Compound  Symmetry  System  Method  Remark  Result
C on Si's site near the interface of SiO2 on 4H-SiC(11-20)  -  0.9 Å into the 4H-SiC from interface 1, at a site bonded to 3 C + 1 O  HISS  one site in one model; the same calculation in HSE06 missed its lab check  transition level above valence band of 4H-SiC (+1/0) 0.07 eV; transition level above valence band of 4H-SiC (0/-1) 3.49 eV
TaN  P-62m  vacancy-mediated Os diffusion, on Ta's site, paired with a vacancy of Ta, rich limits set by the pure elements or spontaneous vacancies, ignoring other compounds  r²SCAN  this method missed its lab check; may not be converged with the cell's size; diffusion in real samples may be far faster  activation energy of diffusion with equilibrium vacancies (Ta-rich) 6.12 eV; activation energy of diffusion with equilibrium vacancies (N-rich) 3.42 eV
a-Ga2O3  -  Ga atom (bonded to 4 O; 3.45 Å from the defect) at an O vacancy with one H 2.5 Å away (charge -1; as H on metal; the missing O was bonded to 3 Ga; the metals nearest to the vacant site are Ga at 1.1 Å, Ga at 1.6 Å, Ga at 2.5 Å, Ga at 3.1 Å and Ga at 3.4 Å)  r²SCAN  not checked against measurements; a learned potential made the glass; metals trap two of the electrons; without the cell's charged background, about 0.2 eV higher per unit of positive charge; with the core hole its sign may differ  initial-state Ga 1s binding-energy shift (relative to its element's mean in the defect-free film) -0.24 eV; initial-state Ga 1s binding-energy shift (relative to the same atom without the defect) -0.14 eV
GaAl3P4  P-43m  H substitutional on P, an ordered alloy, with the pure elements as reservoirs  HSE06  not checked against measurements  formation energy with Fermi level in mid gap 3.74 eV; most stable charge with Fermi level in mid gap 0.00 e; formation energy with Fermi level at valence band top (charge +2) 1.67 eV; formation energy with Fermi level at valence band top (charge 0) 3.74 eV; formation energy with Fermi level at valence band top (charge -1) 5.90 eV; formation energy with Fermi level at valence band top (charge -2) 8.10 eV
amorphous ternary oxide containing gallium and zinc in a mole ratio of 1 to 5  -  O atom (bonded to 2 Ga and 1 Zn at 1.86 to 2.06 Å), defect-free, quenched sample 4  r²SCAN with semicore states  such values missed their lab check; a learned potential made the glass  quadrupole coupling C_Q of ¹⁷O 4.45 MHz
amorphous In-Zn oxide (In:Zn = 1:5)  -  Zn atom (bonded to 5 O; to 4 O without the defect; 2.70 Å from the defect) at interstitial H (charge -1; as a hydroxyl; nearest metals Zn at 2.4 Å, Zn at 2.4 Å, Zn at 2.7 Å, Zn at 2.7 Å and Zn at 3.0 Å)  LAK on r²SCAN geometries  such values missed their lab check; a learned potential made the glass; it may ionize in a larger cell; metals trap two of the electrons, and in HSE06 such forms are almost never as stable as charge +1; includes a lasting rearrangement of the glass; the sign means little, as η is near 1  quadrupole coupling C_Q of ⁶⁷Zn 21.0 MHz
InGaZnO4 (amorphous, quench rate = 270 K/ps)  -  H atom (of a hydroxyl; nearest O at 0.984 and 2.70 Å; its O has Zn at 2.04 Å (which has 5 O), Zn at 2.06 Å (4 O), In at 2.21 Å (5 O); H at 1.61 Å) at two interstitial H from a split H2 (charge 0; as one H on metal and a hydroxyl; the metals nearest to either H are Zn at 1.7 Å, In at 2.1 Å, Zn at 2.5 Å, Zn at 2.5 Å and In at 2.7 Å)  r²SCAN  such values missed their lab check, which had only other elements; a learned potential made the glass  quadrupole coupling C_Q of ²H 0.243 MHz; field-gradient asymmetry η 0.04
m-HfO2  -  interstitial H complexed with a Ca substitutional on Hf, net spin 1 μB at charge -2 and 0 μB at charge -3, in a metastable form at charge -2  HISS + one-dimensional multiphonon theory with HSE06 coupling  one charge is never the lowest (negative U); the pair isn't bound at some charges; the host also self-traps holes; from an extrapolated curve; other routes probably dominate; depends on where the coupling is taken; such values missed their lab check badly, and real capture can be far faster  direct multiphonon capture cross-section at 300 K (hole capture at charge -3) 7.6e-19 cm²
(100) surface of Si0.5Ge0.5 in the 2×1 reconstruction with one H at each end of every dimer  -  etch step (*Si)SiH3 + *Ge-H → *Si-*Ge + SiH4(g) (SiH4 leaving, with a neighbour's H; once the site has reacted with 2 H2), at the Si that starts bonded to H at 1.48, H at 1.49, H at 1.49 and Si at 2.35 Å, whose 2.35 Å bond breaks, 1.22 nm² cell  rev-vdW-DF2//r²SCAN+rVV10  r2SCAN+rVV10 missed its lab check on barriers; a lower path may exist; may include the relief of strain in an etched pit; one random arrangement of the alloy  reverse barrier (from the adsorbed products) 0.23 eV
amorphous In-Zn oxide (In:Zn = 1:3)  -  O atom (bonded to 1 In and 3 Zn; 3.34 Å from the defect) at an O vacancy holding one H (charge +1; as H on metal; the missing O was bonded to 2 In and 2 Zn; nearest metals Zn at 1.9 Å, Zn at 2.2 Å, In at 2.4 Å, In at 2.4 Å and Zn at 3.1 Å)  HSE06 on r²SCAN geometries  such values missed their lab check; a learned potential made the glass  quadrupole coupling C_Q of ¹⁷O -2.78 MHz
amorphous In2O3  -  reaction In-O + NH3 → In-NH2 + H-O of one molecule with one In-O bond, at one 2.15 Å bond picked for a low product, with the attacked In bonded to 6 O, and the leaving O to 4 In at angles of 95°, 103° and 124° to the bond  r²SCAN on r²SCAN+rVV10 geometries  not checked against measurements; a learned potential made the glass; the search is unsure in glasses with a metal  energy of the molecule beside the bond before it reacts (relative to the free gas and the empty glass) 1.17 eV
outward hopping of B atoms at the RhAl(110) surface with Al/Rh termination  -  1.3 B atoms/nm², from its most stable site up to 2.15 Å deep to that on the surface  r²SCAN+rVV10 + harmonic transition-state theory on rescaled rev-vdW-DF2 geometries and vibrations  not checked against measurements; run without spin, though it may be magnetic  log10 of the rate constant in s⁻¹ (200 °C) 11.9; log10 of the rate constant in s⁻¹ (300 °C) 12.1; log10 of the rate constant in s⁻¹ (400 °C) 12.2